{"compound": "orthorhombic palladium silicide (Pd4Si)", "space_group": "Cmmm", "method": "HSE03", "electronic DOS in a window of about ±0.2 eV centered on the Fermi energy [states/eV per atom]": 0.305}
{"compound": "cubic cesium lithium iridium chloride (Cs2LiIrCl6)", "space_group": "Fm-3m", "method": "r²SCAN", "remark": "doubtful", "reciprocal of the direction-averaged inverse hole effective mass [mₑ]": 2.626}